## gas-phase ligand exchange Hf(N(CH3)2)3Cp + AlH3 → HfH(N(CH3)2)2Cp + AlH2(N(CH3)2)
ωB97X-D3(BJ) results
Hf-H bond length in the first product (bond formed by the reaction): 1.88 Å
Mayer bond order of the first product's new hafnium–hydrogen bond: 0.98
Hirshfeld atomic charge of hafnium in product 1: 0.54 e
length of the new aluminum–nitrogen bond in the second reaction product: 1.77 Å
second-product Mayer bond order for the newly created Al–N bond: 1.20
Hirshfeld charge on Al in the second product: 0.49 e